## Mg2Na2PAs (P4mm, tetragonal)
PBEsol results
remark: doubtful
mean electronic dielectric constant ε∞: 7.537
κl,avg (300 K): 1.974 W/(m·K)
κL (⊥ c, 300 K): 2.296 W/(m·K)
c-axis phonon thermal conductivity κph at T = 300 K: 1.332 W/(m·K)
direction-averaged lattice contribution to the thermal conductivity at 300 K with every element isotopically pure: 1.997 W/(m·K)
long-wavelength index of refraction (isotropic average): 2.745

## SrHfP2O8 (P-3m1)
r²SCAN results
atomic volume: 14 Å^3/atom